r2SCAN+SOC predicts that a sheet of NbMoS2Se2 (remark: doubtful) has an E_vac − EF of 5.7 eV.

r2SCAN predicts that the (010) surface of Ir5Pt (Cmmm) (11.6 Å film) has an E_vac − EF of 5.6 eV.

HISS predicts that a (001)-oriented film of MoCo2 (about 8 Å thick ({0001} on the underlying hexagonal axes)) (remark: doubtful) has an E_vac − EF of 4.8 eV.

PBEsol gives a (101)-oriented film of RhSn2 (about 11 Å thick) an E_vac − EF of 4.4 eV.

PBEsol gives a (111)-oriented film of Mn3Sb (about 9 Å thick, with Ni for the outermost Mn) an E_vac − EF of 4.6 eV.

r2SCAN+rVV10 predicts that the (001) facet of Zr2N (I41/amd, No. 141) (11.9 Å film) has an E_vac − EF of 3.3 eV.

PBEsol gives the (10-10) surface of Mg3Y3Rh2Zn (P-62m) (19.2 Å film) an E_vac − EF of 3.2 eV.

HSE06 predicts that the (100) facet of CaRuIrSi2 (I-4m2, No. 119) (4.1 Å film) (remark: doubtful) has an E_vac − EF of 4.3 eV.

HSE06 predicts that the (110) facet of ScAuZnIn (F-43m, No. 216) (4.7 Å film) has an E_vac − EF of 4.1 eV.

HSE12s predicts that the (010) facet of Y3C (Immm, No. 71) (9.9 Å film) has an E_vac − EF of 2.6 eV.

r2SCAN gives the (11-20) facet of InSn3 (P-6m2, No. 187) (9.9 Å film) (remark: doubtful) an E_vac − EF of 4.1 eV.

r2SCAN predicts that the (010) facet of Sc2MnFeCGe2 (Cm, No. 8) (7.3 Å film) (remark: doubtful) has an E_vac − EF of 4.0 eV.

optPBE-vdW predicts that the (111) surface of NbMo (Fd-3m) (11.1 Å film) has an E_vac − EF of 4.1 eV.

r2SCAN+rVV10 gives the (110) facet of YPdNiIn (F-43m, No. 216) (7.0 Å film) an E_vac − EF of 3.8 eV.

HSEsol predicts that the (100) facet of MgLaY (I4mm, No. 107) (5.6 Å film) has an E_vac − EF of 2.9 eV.

HSE06 predicts that the (110) facet of Sc4HfNi5 (P4/mmm, No. 123) (8.8 Å film) has an E_vac − EF of 3.5 eV.